Formula, Symmetry, Case, Theory, Remark, Result
monoclinic HfO₂, -, "substitutional Na on the Hf site (Na_Hf), overall spin moment 0 μB when the defect charge is -1, 1 μB when it is -2", HSE06 + one-dimensional multiphonon theory, "one charge is never the lowest (negative U); the carrier changes its orbital on the way; one vibration describes it poorly; from an extrapolated curve; such values missed their lab check badly, and real capture can be far faster", "σn(T = 300 K) for direct multiphonon capture of an electron at a defect of charge -1 3.2e-17 cm²; σn(T = 150 K) for direct multiphonon capture of an electron at a defect of charge -1 5.9e-18 cm²; σn(T = 450 K) for direct multiphonon capture of an electron at a defect of charge -1 7.8e-17 cm²; nonradiative electron capture coefficient at 300 K, direct multiphonon emission, for a center initially in charge state -1 3e-10 cm³/s; activation energy of the electron capture cross-section near 300 K, charge state -1 0.06 eV"
alpha-GaN, -, "Ir in an interstitial position (Irᵢ), M_tot = 0 μ_B at q = +3, M_tot = 1 μ_B at q = +2, metastable state at q = +2", r²SCAN + one-dimensional multiphonon theory with HSE06 coupling, "one charge is never the lowest (negative U); the carrier changes its orbital on the way; from an extrapolated curve; other routes probably dominate; such values missed their lab check badly, and real capture can be far faster", σn(T = 300 K) for direct multiphonon capture of an electron at a defect of charge +3 3.4e-15 cm²
4H-SiC, P63mc, "interstitial N, net spin 1 μB at charge 0 and 0 μB at charge -1, in a metastable form at charge -1", HSE06 + one-dimensional multiphonon theory, "such values missed their lab check badly, and real capture can be far faster", "σn(T = 300 K) for direct multiphonon capture of an electron at a defect of charge 0 1.6e-14 cm²; σn(T = 150 K) for direct multiphonon capture of an electron at a defect of charge 0 2.2e-14 cm²; σn(T = 450 K) for direct multiphonon capture of an electron at a defect of charge 0 1.3e-14 cm²; nonradiative electron capture coefficient at 300 K, direct multiphonon emission, for a center initially in charge state 0 3.1e-07 cm³/s; activation energy of the electron capture cross-section near 300 K, charge state 0 -0.01 eV"
Si-I, -, "H–Fe defect pair (Hᵢ–Feᵢ), M_tot = 2 μ_B at q = +1, M_tot = 3 μ_B at q = 0, metastable state at q = 0", r²SCAN + one-dimensional multiphonon theory with HSE06 coupling, "one vibration describes it poorly; from an extrapolated curve; near or past the s-wave limit, so it only shows fast capture; such values missed their lab check badly, and real capture can be far faster", σn(T = 300 K) for direct multiphonon capture of an electron at a defect of charge +1 9e-14 cm²
β-Si₃N₄, -, "N vacancy (V_N), nitrogen site having 3 silicon neighbours, mean distance 1.73 Å, excess of spin-up over spin-down worth 0 μB at charge +1 and 1 μB at charge 0", r²SCAN + one-dimensional multiphonon theory with HSE06 coupling, "the carrier changes its orbital on the way; from an extrapolated curve; other routes probably dominate; such values missed their lab check badly, and real capture can be far faster", σn(T = 300 K) for direct multiphonon capture of an electron at a defect of charge +1 4.3e-21 cm²
alpha-quartz SiO₂, "P3₂21, trigonal", "substitutional Pb on the Si site (Pb_Si), overall spin moment 0 μB when the defect charge is 0, 1 μB when it is -1", r²SCAN + one-dimensional multiphonon theory with HSE06 coupling, "other routes probably dominate; such values missed their lab check badly, and real capture can be far faster", direct MPE hole capture cross section at 300 K (initial charge -1) 5.9e-21 cm²